{"compound": "Sc5Si2Sb", "space_group": "I4/mcm", "method": "DFT (r2SCAN)", "E_form [eV/atom]": -0.84}
{"compound": "La2Rh3Ge", "space_group": "R-3m", "method": "DFT (r2SCAN)", "E_form [eV/atom]": -0.88}
{"compound": "Ba8Mn8O23", "space_group": "Amm2", "method": "r2SCAN+U", "E_form [eV/atom]": -2.55}
{"compound": "ordered W0.2Mo0.8", "space_group": "I4/m", "method": "DFT (r2SCAN)", "E_form [eV/atom]": 0.00}
{"compound": "Pb2AuBr6", "space_group": "P2_1/c", "method": "r2SCAN+rVV10", "E_form [eV/atom]": -0.72}
{"compound": "Sc2FeC2", "space_group": "C2/m", "method": "DFT (r2SCAN)", "E_form [eV/atom]": -0.45}
{"compound": "Y4B3C4", "space_group": "P-1", "method": "DFT (r2SCAN)", "E_form [eV/atom]": -0.61}
{"compound": "SrPtGa", "space_group": "P2_13", "method": "DFT (r2SCAN)", "E_form [eV/atom]": -0.92}
{"compound": "NbNiAuZn", "space_group": "P4mm", "method": "DFT (r2SCAN)", "E_form [eV/atom]": -0.20}
{"compound": "Rb2ZrW3O12", "space_group": "C2", "method": "DFT (r2SCAN)", "E_form [eV/atom]": -2.61}
{"compound": "CdI3", "space_group": "C2", "method": "r2SCAN+rVV10", "E_form [eV/atom]": -0.50}
{"compound": "Cu2GaAl2", "space_group": "Pmmn", "method": "DFT (r2SCAN)", "E_form [eV/atom]": -0.16}
{"compound": "WCoNi4", "space_group": "C2/m", "method": "DFT (r2SCAN)", "E_form [eV/atom]": 0.01}
{"compound": "Sc2Te", "space_group": "Immm", "method": "DFT (r2SCAN)", "E_form [eV/atom]": -0.87}
{"compound": "CeTcIrSi2", "space_group": "I-4m2", "method": "DFT (r2SCAN)", "E_form [eV/atom]": -0.95}
{"compound": "BaPtSb", "space_group": "I4_1md", "method": "r2SCAN+rVV10", "E_form [eV/atom]": -1.07}
{"compound": "Pd7SnBi2As2", "space_group": "I4/mmm", "method": "DFT (r2SCAN)", "E_form [eV/atom]": -0.37}
{"compound": "Cu2SiP2", "space_group": "I-42d", "method": "DFT (r2SCAN)", "E_form [eV/atom]": -0.14}
{"compound": "La3Sc7Pt4", "space_group": "C2/m", "method": "DFT (r2SCAN)", "E_form [eV/atom]": -0.81}
{"compound": "La2Pt3AuSn4", "space_group": "P-4m2", "method": "DFT (r2SCAN)", "E_form [eV/atom]": -0.92}
{"compound": "TiNbCu", "space_group": "P4/nmm", "method": "DFT (r2SCAN)", "E_form [eV/atom]": -0.07}
{"compound": "Zr2AgN", "space_group": "Cmcm", "method": "DFT (r2SCAN)", "E_form [eV/atom]": -1.05}
{"compound": "RbAl(NH2)4", "space_group": "P4/n", "method": "r2SCAN+rVV10", "E_form [eV/atom]": -0.60}
{"compound": "Ni2Pt3Ga3", "space_group": "P63/mcm", "method": "DFT (r2SCAN)", "E_form [eV/atom]": -0.45}
{"compound": "Ti4Pd2Zn5", "space_group": "P2/m", "method": "DFT (r2SCAN)", "E_form [eV/atom]": -0.32}
{"compound": "CsGaCr2O8", "space_group": "C2/m", "method": "DFT (r2SCAN)", "E_form [eV/atom]": -1.98}
{"compound": "LaNiAs2", "space_group": "Cmcm", "method": "DFT (r2SCAN)", "E_form [eV/atom]": -1.01}
{"compound": "YInGe", "space_group": "Cmcm", "method": "DFT (r2SCAN)", "E_form [eV/atom]": -0.63}
{"compound": "GaH2(BH4)", "space_group": "C2/c", "method": "r2SCAN+rVV10", "E_form [eV/atom]": 0.02}
{"compound": "CaMg2SbN", "space_group": "P4/mmm", "method": "DFT (r2SCAN)", "E_form [eV/atom]": -0.91}
{"compound": "Sr2Rh2Ge", "space_group": "C2/c", "method": "DFT (r2SCAN)", "E_form [eV/atom]": -0.58}
{"compound": "Sr2Ni5Ga4", "space_group": "Fmmm", "method": "DFT (r2SCAN)", "E_form [eV/atom]": -0.38}